First-principles data

With vdW-DF, we obtain for face-centered cubic Co a net spin moment of 1.67 μB/atom. As measured, Co (Fm-3m) has a saturation moment per atom of 1.7 μB (close-packed cubic).
Calculations on Cu<sub>3</sub>Mn<sub>3</sub>Sn<sub>2</sub> (space group P-6m2) with PBEsol yield a net spin moment of 1.02 μB/atom.